First-principles data

crystal, case, functional, remark, result
single Cs atom on freestanding pristine monolayer 1H-TaS2, -, rev-vdW-DF2, the same calculation in r2SCAN+rVV10 missed its lab check, "binding energy (at its deepest site, against the free atom, positive if bound) 3.61 eV; energy relative to the free atom (at the transition state for passing through) 8.52 eV; energy relative to bulk Cs (at its deepest site) -2.90 eV; energy relative to bulk Cs (at the transition state for passing through) 9.24 eV"
Si at the Cu(111)/C-terminated 3C-SiC(-1-1-1) coincidence interface, "solute coverage 1 atom per 0.72 nm², 13:9 coincidence cell, 13.9° rotation, SiC strained -1.4% and -1.4%", DFT-r2SCAN, "not checked against measurements; an idealized interface, with no sites tried inside the SiC; includes a transfer of charge that parted faces wouldn't have", free-surface segregation energy from a substitutional site in bulk Cu (negative if bound) (solute on the SiC fracture surface) -1.33 eV